Relaxed structures from a DFT study of Al on Ge's site next to interstitial H in GeO2 (P3121)

They can include metastable forms, forms that only their symmetry keeps from distorting, and reference structures, such as a clean host or a free molecule. Many lattices were held, and may come from another functional. Learned potentials proposed many of the starting structures, and made any amorphous part.

A supercell with the defect (1 Al, 41 Ge, 1 H and 84 O atoms, charge +1, net moment 1 μB), relaxed in HSE06:
127
Lattice="-2.4936 4.3191 -11.3491 12.4682 -4.3191 0 -9.9746 -8.6383 0" pbc="T T T"
Ge -3.649 -6.236 -11.34
Ge -1.117 -1.942 -11.34
Ge -3.649 2.371 -11.346
Ge 1.38 2.383 -11.33
O 3.202 -0.495 -10.969
O -6.753 -0.384 -10.858
O -9.202 -4.724 -10.803
O -4.295 -4.709 -10.832
O 0.752 -4.722 -10.843
O -1.724 -0.396 -10.824
O 8.133 -0.441 -10.815
O 1.233 -7.321 -9.993
O -6.27 -2.955 -9.965
O -1.248 -2.998 -9.96
O 3.734 -2.991 -9.973
O -3.792 1.297 -9.982
O -3.79 -7.284 -9.94
O 1.315 1.319 -9.928
Ge 2.233 -0.095 -9.604
Ge -10.218 -4.296 -9.452
Ge -0.236 -4.319 -9.466
Ge 4.75 -4.313 -9.463
Ge -2.759 -0.006 -9.475
Ge -5.268 -4.272 -9.447
Ge 7.208 0.044 -9.429
O -3.764 -1.317 -8.955
O -1.264 3.022 -8.96
O -6.274 -5.562 -8.873
O -1.262 -5.616 -8.943
O 3.725 -5.603 -8.924
O 1.223 -1.273 -8.879
O 6.052 -1.133 -8.804
H 4.341 -0.25 -8.507
O 3.542 0.313 -8.363
O -1.722 -8.214 -8.093
O -9.241 -3.894 -8.066
O -4.233 -3.898 -8.093
O 0.773 -3.917 -8.097
O 5.768 -3.869 -8.119
O -1.783 0.417 -8.091
Al -5.942 -6.718 -7.671
Ge -1.106 -6.673 -7.566
Ge 3.862 -6.676 -7.557
Ge -3.613 -2.365 -7.569
Ge -1.174 1.956 -7.593
Ge 1.366 -2.393 -7.537
Ge 6.337 -2.339 -7.542
O 0.541 -6.903 -7.065
O 3.03 -2.564 -7.061
O 7.999 -2.517 -7.09
O 0.476 1.689 -7.062
O -6.966 -2.615 -7.047
O -1.971 -2.588 -7.046
O -4.462 -7.02 -6.92
O -7.048 -6.124 -6.349
O 0.515 -10.347 -6.195
O -1.935 -6.022 -6.182
O 3.02 -6.026 -6.176
O -4.47 -1.695 -6.205
O 0.523 -1.734 -6.169
O 5.498 -1.755 -6.134
Ge -8.736 -6.304 -5.655
Ge 1.371 -6.254 -5.677
Ge 6.363 -6.272 -5.68
Ge -1.129 -1.954 -5.66
Ge 8.842 -1.929 -5.676
Ge -3.565 -6.291 -5.639
Ge 3.854 -1.984 -5.635
O -4.233 -4.746 -5.187
O 5.716 -4.743 -5.165
O 3.227 -0.425 -5.168
O 3.232 -9.059 -5.146
O -1.739 -9.037 -5.133
O 0.768 -4.715 -5.143
O -1.711 -0.402 -5.141
O -8.701 -7.344 -4.287
O 1.206 -7.336 -4.318
O -6.239 -3.03 -4.317
O -1.27 -3.023 -4.292
O 3.693 -3.042 -4.271
O 8.688 -3.032 -4.337
O -3.692 -7.291 -4.218
Ge 2.208 -8.637 -3.777
Ge -5.206 -4.33 -3.806
Ge -0.236 -4.319 -3.772
Ge 4.74 -4.346 -3.778
Ge 9.724 -4.317 -3.794
Ge 2.275 -0.034 -3.759
Ge -2.708 -8.635 -3.739
O 1.208 -9.967 -3.285
O -6.23 -5.655 -3.321
O -1.249 -5.635 -3.264
O 3.718 -5.649 -3.256
O 8.712 -5.638 -3.295
O 1.238 -1.317 -3.238
O 6.223 -1.297 -3.247
O -6.708 -8.238 -2.403
O -1.701 -8.245 -2.372
O 3.194 -8.245 -2.402
O -4.222 -3.928 -2.427
O 0.741 -3.907 -2.387
O 5.742 -3.92 -2.42
O 10.682 -3.9 -2.398
Ge 1.332 -11.003 -1.881
Ge -6.101 -6.682 -1.912
Ge -1.115 -6.684 -1.879
Ge 3.844 -6.72 -1.89
Ge -3.597 -2.386 -1.929
Ge 1.35 -2.373 -1.851
Ge 6.357 -2.384 -1.893
O 2.977 -11.24 -1.378
O 5.489 -7.033 -1.418
O -4.469 -6.914 -1.374
O 0.53 -6.91 -1.364
O -1.963 -2.603 -1.393
O 7.992 -2.617 -1.356
O 2.984 -2.623 -1.309
O 8.001 -6.074 -0.552
O -6.979 -6.021 -0.56
O -4.464 -10.381 -0.509
O 0.49 -10.338 -0.506
O -1.975 -6.012 -0.519
O 3.032 -6.048 -0.497
O 0.487 -1.687 -0.499
Ge 6.363 -6.363 -0.081
Ge 3.855 -10.581 -0.024
Ge -3.619 -6.241 -0.01
